formula; system; method; remark; result
interstitial O near the interfaces of the HfO2/SiO2/Si(110) structure; 4.1 Å into the amorphous HfO2 from interface 3, the second interface of SiO2 with HfO2, bonded to 2 Hf + 1 O at charge 0, bonded to 3 Hf at charge -2; HISS; "one site in one model; one charge is only metastable; the defect moves or rebonds away from this site; its depth differs with its charge; the same calculation in HSE06 missed its lab check"; energy of the 0/-2 charge transition level above the valence-band maximum of silicon -1.36 eV
Si(001)/SiO2 interface, model 3; Si dangling bond (backed by three Si, a centre of the Pb family) with added OH near the interface, 0.9 Å on the silicon side of interface no. 1; DFT-HSE06; "one site in one model; one charge is only metastable; a lower structure may be missing; the passivant also bonds to other atoms; includes a wider rearrangement of the stack; its rebonding leaves an atom further out short of a bond; its depth differs with its charge; this method missed its lab check"; "energy of the +2/0 charge transition level above the valence-band maximum of silicon -0.77 eV; energy of the +1/0 charge transition level above the valence-band maximum of silicon -1.43 eV"